Simulation summary

3C-SiC [F-43m], B on C's site, net spin 1 μB at charge 0 and 0 μB at charge -1
functional: HISS
remark: such barriers missed their lab check, and real ones can be far lower
classical barrier for electron capture at charge state 0 (configuration-coordinate diagram): 0.71 eV
electron capture barrier from Marcus theory (initial charge state 0): 0.93 eV
hole capture barrier from Marcus theory (initial charge state -1): 0.08 eV

monoclinic HfO2 [P21/c, monoclinic], defect pair of an interstitial H atom and In replacing Hf, overall spin moment 1 μB when the defect charge is -1, 0 μB when it is -2, metastable arrangement when it is -2
functional: HISS
remark: one charge is never the lowest (negative U); a lower electronic state was found; the pair isn't bound at some charges; such barriers missed their lab check, and real ones can be far lower
classical barrier for electron capture at charge state -1 (configuration-coordinate diagram): 0.19 eV
electron capture barrier from Marcus theory (initial charge state -1): 0.19 eV